Calculated properties

crystal; case; method; remark; result
a Si dangling bond (backed by three Si) near the interface of Al2O3 on Si(001); 0.9 Å into the Si from interface 1, the upper (001) face of Si against Al2O3, total charge 0, reaction: Si• + HF → Si-F + H; DFT-HSE06; "one path at one site in one model; the released atom ends up bonded, not free; not checked against measurements"; "final-state energy on the reaction path, measured from the unreacted neutral dangling bond and isolated HF -0.04 eV; reaction energy at infinite separation of reactants and products 0.69 eV"
a Si dangling bond (backed by three C) near the interface of nitrided SiO2 on the polar faces of 4H-SiC; 0.7 Å into the 4H-SiC from interface 1, the Si face, (0001), of 4H-SiC against nitrided SiO2, total charge 0, reaction: Si• + HF → Si-F + H; r2SCAN+rVV10; "one path at one site in one model; the products have a lower arrangement; not checked against measurements"; final-state energy on the reaction path, measured from the unreacted neutral dangling bond and isolated HF -0.31 eV
near-interface Ge dangling bond backed by three Ge, GeO2 on Ge(001); 1.5 Å into the Ge from interface 2, total charge 0, reaction: Ge• + HF → Ge-F + H; DFT-r2SCAN; "one path at one site in one model; the released atom ends up bonded, not free; not checked against measurements"; "final-state energy on the reaction path, measured from the unreacted neutral dangling bond and isolated HF 0.45 eV; reaction energy at infinite separation of reactants and products 1.71 eV"